| formula | case | functional | remark | result |
|---|---|---|---|---|
| amorphous SiO2 with 4.1 OH per nm² | reaction [C2H3O2]* + AlMe2(OiPr) → Me* + [C2H3O2]AlMe(OiPr) (AlMe2(OiPr) = isopropoxodimethylaluminium) at a full inhibitor layer of acetic acid (bound by AcOH + OH* → C2H3O2* + H2O; 3.4 per nm²), 1.45 nm² cell, gas at 10 Pa | transition-state theory on r2SCAN+rVV10 | not checked against measurements; an unconfirmed saddle; one patch of a glass that a learned potential made; the slab has a lower form; with estimated vibrations | log10 of the prefactor of the reaction from the adsorbed state in s⁻¹ (250 °C) 13.1; log10 of the rate constant of the reaction from the adsorbed state in s⁻¹ (250 °C) -2.4 |
| the aqueous conversion of [NbF4(OH)(H2O)] (distorted octahedral, singlet) to [NbF4(OH)(H2O)2] (pentagonal bipyramidal, singlet) | balanced by liquid water | PBE0-D3(BJ)/SMD//B3LYP-D4 with no outer waters | not checked against measurements | standard Gibbs energy change at 25 °C 27.5 kJ/mol |